Crystal	Space group	Case	Functional	D(E) averaged from about 0.4 eV below to about 0.4 eV above E_F [states/eV per atom]
CoIrGa6	Pmn2_1, orthorhombic	-	LDA	0.333
PtNi3Si4	R3, rhombohedral	neutral Pt antisite on the Si site (next to 6 Ni, 1 Pt and 6 Si), 32-site supercell	r2SCAN	0.287